At the r2SCAN, for one domain at 0 K level, half-Heusler ZrPdPb (F-43m) shows an absolute c-axis piezoelectric strain coefficient d33 of 0.0 pC/N. According to r2SCAN, for one domain at 0 K, Ca2BeSi2O7 (P-421m) has an absolute c-axis piezoelectric strain coefficient d33 of 0.0 pC/N. At the r2SCAN, for one domain at 0 K level, the magnesium chromium oxide Mg2Cr3O8 (P63mc) shows an absolute c-axis piezoelectric strain coefficient d33 of 3.0 pC/N. According to r2SCAN+rVV10, for one domain at 0 K, AcN (P63mc) has an absolute c-axis piezoelectric strain coefficient d33 of 67.1 pC/N. At the r2SCAN, for one domain at 0 K level, half-Heusler VRuSb shows an absolute c-axis piezoelectric strain coefficient d33 of 0.0 pC/N.